Computed values

The removal of one surface atom as H2O(g) on HCl-covered tetragonal SrTiO3(001), SrO-terminated, at 9.9 HCl per nm², starting from the bare surface (1.21 nm² supercell) was studied in RPBE//r2SCAN+rVV10 (remark: not checked against measurements; a rebuilt layer, which a real surface needn't reach; an upper bound), where its removal energy (at the easiest site found, with any ligands taken from the surface) equals 0.83 eV.

The removal of one surface atom as GeCl(g) on partially Cl-substituted Ge(100)-(2×1):H (one H per dimer atom, 3.1 H nm⁻² exchanged for Cl) (1.28 nm² supercell) was studied in r2SCAN+rVV10 (remark: not checked against measurements; an upper bound), where its removal energy (at the easiest site found, with any ligands taken from the surface) equals 5.08 eV.